{"compound": "glassy Si0.56Ba0.19B0.13Al0.12O0.74N0.63", "method": "r2SCAN+rVV10", "remark": "a learned potential made the glass", "bond length (mean) [angstrom]": 2.060, "per-atom formation energy [eV per atom]": -2.119}
{"compound": "glassy Si0.61Ca0.22B0.17O0.55N0.76", "method": "r2SCAN+rVV10", "remark": "a learned potential made the glass", "bond length (mean) [angstrom]": 1.927, "per-atom formation energy [eV per atom]": -1.907}
{"compound": "glassy Si0.63Mg0.21B0.16O0.56N0.77", "method": "r2SCAN+rVV10", "remark": "a learned potential made the glass", "bond length (mean) [angstrom]": 1.770, "per-atom formation energy [eV per atom]": -1.785}
{"compound": "amorphous Si52Mg31B17 oxynitride with 23% N", "method": "r2SCAN+rVV10", "remark": "a learned potential made the glass", "bond length (mean) [angstrom]": 1.767, "per-atom formation energy [eV per atom]": -2.426}